Calculated properties

## an O vacancy with added NH near the interface of Al2O3 on Si(001), 0.2 Å into the amorphous Al2O3 from interface 1, the upper (001) face of Si against Al2O3
HSE06 results
remark: one site in one model; the passivant doesn't stay bonded at the defect; its rebonding leaves an atom further out short of a bond; this method missed its lab check
isotropic Si-29 hyperfine coupling constant of the atom with the largest spin density, charge state -1: -378.8 MHz

## interstitial H near the Si(001)/HfSiO4 interface, 0.6 Å into the Si from interface 1, the upper (001) face of Si against HfSiO4, bonded to 1 O at charge +1, bonded to 2 Hf at charge -1
HSE06 results
remark: one site in one model; this method missed its lab check
isotropic Si-29 hyperfine coupling constant of the atom with the largest spin density, charge state 0: -203.6 MHz